First-principles data

KAgRuF6 [P312, #149], neutral K interstitial, 27-atom host supercell | r2SCAN+D3(BJ) | net spin moment of the cell 5 μB | largest spin moment on one atom 1.137 μB
SrZnSn2 [P21/m], (010) surface, 4.5 Å film | BEEF-vdW | work function 4.15 eV
V6Al2C [Immm, #71], neutral vanadium vacancy defect (14-fold site), 36-atom supercell, elemental reference states | SevenNet-l3i5 (machine-learned potential) (remark: doubtful: it relaxed to a cell whose proportions differ from the given one's by over 8%) | defect formation energy 2.35 eV
Ge7Si9 [Cm, #8], neutral Si vacancy defect (site 3 of 9), 48-atom cell, Si-rich growth conditions | r²SCAN (remark: doubtful) | defect formation energy 3.46 eV
In5AlN5As [P1, #1], neutral In vacancy defect (site 1 of 5), 24-atom host supercell | HSE06 (remark: doubtful: a missing or small moment may come from starting with too little spin, or none) | density of states within about 0.4 eV of the Fermi level 0.198 states/eV per atom
TaNbS4 [Pm, #6] | optPBE-vdW (remark: doubtful: the cells may differ in a second way, such as a distortion that only some of them made, so their differences needn't come from the stated change) | density of states within about 0.4 eV of the Fermi level 0.671 states/eV per atom | energy of mixing from TaS2 and NbS2 in the R3m structure -2.993 meV/atom
BaIn [Cmcm, #63], (010)-oriented surface, 12.4 Å thick | r²SCAN | mean distance to the nearest neighbour 3.389 Å | distance between the film's outermost nuclei 10.93 Å | shortest distance between two atoms 3.189 Å
Bi3SbTe2 [C2/c, #15], (010)-oriented surface, 13.9 Å thick | HSE06 | calculated band gap 0.00 eV
Li2CaAg2P2 [R-3m, #166], (10-11)-oriented surface, 3.6 Å thick | HSE06 | calculated band gap 0.53 eV
Co2Pt, (001) slab, approximately 11 Å thick | HISS (remark: doubtful: the run may have ended in a false, metastable or unconverged electronic or spin state) | work function 4.92 eV
NbW4Mo2 [Fmm2, #42], (010)-oriented surface, 8.9 Å thick | rev-vdW-DF2 | density of states within about 0.2 eV of the Fermi level 0.785 states/eV per atom
PtPd6Au [P4/mmm], neutral Pd vacancy (next to 4 Au and 8 Pd), 32-atom cell | r²SCAN | density of states within about 0.4 eV of the Fermi level 1.447 states/eV per atom
LaNiRuGe2 [I-4m2] | LDA (remark: doubtful: it includes the strain energy of another functional's geometry) | energy of formation -0.65 eV per atom
BaAg2SiSe2Te2 [C2, #5], neutral antisite Si on the Te sublattice, 32-atom host supercell | r²SCAN | calculated widest gap near the Fermi level 0.820 eV | calculated gap between filled and empty levels 0.000 eV
GaAl2As2Sb [Imm2, #44], neutral As vacancy defect, 30-atom supercell, elemental reference states | HSE06 (remark: doubtful: it includes the strain energy of another functional's geometry) | defect formation energy 4.32 eV
Sb5Se8 [F-43m] | BEEF-vdW | density of states within about 0.4 eV of the Fermi level 0.240 states/eV per atom
body-centered tetragonal niobium dioxide [I41/a, #88], neutral Nb vacancy defect (site 1 of 2), 48-atom host supercell | LDA | calculated gap between filled and empty levels 0.000 eV
Ca2Rh3As [R-3m, #166], Ni incorporated on the Rh sublattice, 1-in-12 replacement | HSE06 | density of states within about 0.4 eV of the Fermi level 0.363 states/eV per atom
Zr2TiVS8 [P-3m1, #164], Cl incorporated on the S sublattice (site 1 of 4), 1-in-24 replacement | BEEF-vdW (remark: doubtful: the cells may differ in a second way, such as a distortion that only some of them made, so their differences needn't come from the stated change) | net spin moment of the cell 4 μB | largest spin moment on one atom 1.171 μB
Fe2Te [P-3m1, #164], In incorporated on the Fe sublattice (10-fold site), 1-in-16 replacement | r²SCAN | density of states within about 0.4 eV of the Fermi level 0.534 states/eV per atom | spin polarisation near the Fermi level -32.10 % | net spin moment of the cell 43.59 μB | largest spin moment on one atom 3.022 μB
LaAuPH [P3m1, #156] | PBEsol | elastic constant C44 60.26 GPa | Poisson's ratio (Hill average) 0.261 | longitudinal speed of sound in a polycrystal 4.317 km/s | transverse speed of sound in a polycrystal 2.454 km/s | elastic Debye temperature 315.6 K
FeAlGe [P42/mmc, #131] | HSE12 | elastic constant C33 400.1 GPa | elastic constant C44 64.84 GPa | Poisson's ratio (Hill average) 0.271
rock-salt InN [Fm-3m], Mg substituting for In, 1 in 16 | PBEsol | density of states within about 0.4 eV of the Fermi level 0.336 states/eV per atom
AgSn2Sb [R-3m, #166], Ge incorporated on the Sn sublattice, 1-in-14 replacement | r²SCAN | lattice constant a 4.183 Å | lattice constant c 20.40 Å | mean distance from the doped site to its 6 nearest neighbours 2.738 Å | change in volume per atom -1.632 %